We ran PBEsol on monoclinic Hg3Mg3S4Se2 (space group #8) and found that its average distance from the Hg site to its 6 nearest neighbors is 2.846 Å.